Zr₂O in No. 164, (11-20) face, d_slab = 8.2 Å by MS-PBEl => work function 2.79 eV
CrGe (chromium monogermanide) in No. 191, (10-10) face, d_slab = 14.3 Å by HISS => work function 4.25 eV
NiPd₂CoFe₄ in No. 99, (1 1 0) face, d_slab = 3.7 Å by PBEsol => work function 4.79 eV
BiFr₃, (110) slab, ~10 Å thick by TM => work function 2.28 eV
PdGeBi in No. 12, (1 0 0) face, d_slab = 8.8 Å by PBEsol => work function 4.26 eV
Zn₃Au₄Ni in No. 123, (1 1 0) face, d_slab = 11.1 Å by PBEsol => work function 4.94 eV
Ni₂Se₃ in No. 167, (0001) face, d_slab = 13.0 Å by r2SCAN => work function 5.24 eV
AlTaZrC in No. 186, (10-10) face, d_slab = 10.9 Å by r2SCAN => work function 3.98 eV